| crystal | symmetry | system | functional | longest Fe–neighbour distance in the first coordination sphere [Å] | strain perpendicular to the (001) plane [%] |
|---|---|---|---|---|---|
| orthorhombic Co2 Fe5 | Fmmm | +2.4% biaxial strain in the (001) plane | PBE | 2.523 | -1.813 |
| orthorhombic B2 Fe1 Ni1 | Amm2 | +1% biaxial strain in the (001) plane | PBEsol | 2.147 | -0.726 |